At the DFT-HSE06 level, LiZnSi$_{2}$P (R3m) shows a calculated E$_{g}$ (direct) of 1.74 eV.
According to r²SCAN+rVV10, Zn$_{2}$SbI (P-4m2) has an effective hole mass m$_{h}$* along the direction of largest mass of 1.01 m0, a splitting between the top two valence bands at the VBM of 0.00 eV, a minimum energy separation to the next conduction band for states near the CBM of 0.81 eV, a minimum VB1–VB2 splitting over states near the VBM of 0.00 eV, an absolute CBM offset between spin channels of 0.00 eV and an absolute VBM offset between spin channels of 0.00 eV.